Q: What does DFT (r2SCAN) give for Ta₆O [C2/m] (remark: without LO-TO splitting)?
A: The highest phonon wavenumber at q = 0 (without LO–TO splitting) is 645 1/cm.

Task: estimate the DFT (r2SCAN) result for V2Au [C2/m] (-2.4% uniaxial strain along [001]) (remark: without LO-TO splitting).
Answer: highest phonon wavenumber at q = 0 (without LO–TO splitting) 309 1/cm